{"formula": "Ru impurity at the Σ5 (310)[001] symmetric tilt grain boundary in face-centered cubic Ir", "case": "substituting for Ir 2.9 Å from the boundary plane, one solute atom per 0.94 nm²", "xc": "r2SCAN", "remark": "this method missed its lab check", "segregation energy from a substitutional site in bulk Ir (negative if bound) [eV]": 0.02}